| crystal | space group | method | shear modulus [GPa] | Young's modulus E [GPa] |
|---|---|---|---|---|
| trigonal TiCaCl6 | P321, #150 | r²SCAN+U+rVV10 | 10 | 26 |